BiSnSbO₆ (space group P312, no. 149), Al incorporated on the Sn sublattice (AlSn)
functional: r2SCAN with HSE06 band edges
remark: further charges may be stable
free-to-bound emission linewidth at 300 K (electron capture in charge state 0): 0.68 eV

Ba₄AgAuO₆(110) (space group Cmcm, no. 63), terminated by Ag over O and 2 Ba, from the bulk band edges
functional: HSE
electron affinity (EA): 0.9 eV

LaCuSe₂ (space group P2₁/c, no. 14), Mg incorporated on the Cu sublattice (MgCu)
functional: r2SCAN with HSE06 band edges
remark: further charges may be stable
E(1+/0) - E_VBM: 1.71 eV
E_CBM - E(1+/0): 0.02 eV

Ta₄FeP(110) (space group P4/mcc, no. 124), terminated by half a plane of Ta over Ta, FeP, Ta, 2 Ta and Ta
functional: r²SCAN
displacement of surface tantalum atoms away from the middle of the slab: -0.30 Å